First-principles data

At the DFT-HSE06 level, the Ga–Be complex (GaSi–BeSi) in 4H-SiC (4H polytype, charge 0, spin 1/2, on the hexagonal site of Si and the hexagonal site of Si, about C1 symmetry, nucleus: Be with 3 C at 1.78 to 1.89 Å, part of the defect, 1.89 Å from the atom with the most spin) (remark: not fully relaxed; probably depends on the cell's size) shows an isotropic ⁹Be hyperfine coupling a of 1.36 MHz, an axial ⁹Be hyperfine coupling b (A∥ = a + 2b) of -1.01 MHz, a quadrupole coupling eQVzz/h of ⁹Be of 1.27 MHz, a field-gradient asymmetry η of 0.69, a net spin on the atom (in its Voronoi cell) of 0.032 electrons and a net s spin on the atom (in its PAW sphere) of -0.001 electrons.
At the DD-PBE0 on HSE06 geometries level, the vacancy–Be complex (VAl–BeAl) in AlN (charge -1, spin 3/2, about Cs symmetry, nucleus: Be with 4 N at 1.76 to 1.83 Å, part of the defect, 1.76 Å from the atom with the most spin) (remark: a state with opposed spins is lower; the ground state is unsure) shows an isotropic ⁹Be hyperfine coupling a of 1.38 MHz, an axial ⁹Be hyperfine coupling b (A∥ = a + 2b) of -0.34 MHz, a quadrupole coupling eQVzz/h of ⁹Be of -0.15 MHz and a net spin on the atom (in its Voronoi cell) of -0.005 electrons.